[r²SCAN-L] CrAl [Pm-3m]: cell volume per atom = 14.1 Å^3/atom
[mBEEF] C10H10I4N2Pt [C2/m]: calculated lowest direct band-gap energy E_dir = 0.538 eV
[r²SCAN] Pd3Si4 [R-3m]: density of states within about 0.2 eV of the Fermi energy = 0.312 states/eV per atom
[r²SCAN+D3(BJ)] eta-AuSn₄ [Ccce]: density of states within about 0.2 eV of the Fermi energy = 0.404 states/eV per atom
[MACE-MPA-0 (machine-learned potential)] Hf₄TiN₄ [I4/m]: elastic stiffness c44 = 123.6 GPa, Poisson's ratio (Voigt–Reuss–Hill average) = 0.270, polycrystalline longitudinal sound velocity = 5.732 km s⁻¹, shear sound speed (polycrystalline) = 3.216 km s⁻¹, Θ_D (elastic) = 458.3 K
[HSE06+D3(BJ)] NbW3S2Se6 [P-6m2]: density of states within about 0.4 eV of the Fermi energy = 0.148 states/eV per atom
[GGA-PBEsol] Li3Au8 [C2/m]: ΔH_f = -0.35 eV atom⁻¹
[PET-MAD-S 1.6 (machine-learned potential)] Cd₆S₂Se₃Te [Pm], -1.6% axial strain in the [001] direction: cell volume per atom = 28.4 Å^3/atom
[HSE] ordered Sn₀.₅Si₂.₅C [Pmm2], under +3.6% shear between [010] and [100]: density of states within about 0.2 eV of the Fermi energy = 0.203 states/eV per atom
[GGA-PBEsol] BaCuZnAl [R3m]: calculated band-gap energy = 0.00 eV
[SCAN+rVV10] Cs₂NaNF₆ [Fm-3m], pressurized to 6 GPa: calculated lowest direct band-gap energy E_dir = 3.365 eV
[GGA-PBEsol] Ca₃Mg₃In₂Ga [P-62m] (remark: doubtful): density of states within about 0.2 eV of the Fermi energy = 0.527 states/eV per atom